Calculated properties

Formula, Symmetry, Theory, Result
Ni9Al2Te, P4/mmm, r2SCAN, states at Fermi level with spin-orbit coupling 0.65 per eV per atom
Pt6In2B, Fm-3m, r2SCAN, "electrons per atom (filled shells, B 2p) 2.5; band centre from the Fermi level (filled shells, B 2p) -6.50 eV"
KNaEuTaO5, P4/nmm, r2SCAN, electron density of states mass 11 m_e; effective density of conduction states at 300 K 8.8e+20 per cm³; distance to the next conduction band of its spin 3.67 eV; hole mass 5.8 m_e; hole density of states mass 10 m_e; effective density of valence states at 300 K 8.3e+20 per cm³
PdPt3Cu2, P-3m1, r2SCAN, calculated band gap with spin-orbit coupling 0.00 eV
Pd2PtSn2, Cmc21, r2SCAN, absorption of a small sphere in water (400 to 700 nm) 18 μm²/μm³; absorption of a small sphere in water (700 to 1350 nm) 5.3 μm²/μm³
Ho2CuB8O16, Pbam, r2SCAN, net moment without 4f moments 1 μB per formula unit; magnetisation without 4f moments 0.044 T
La6PtAs2, P-62m, r2SCAN+rVV10, magnetisation 0.026 T; spin polarisation at Fermi level -4 %
ZrNiZn2, F-43m, r2SCAN, volume 14.7 Å³ per atom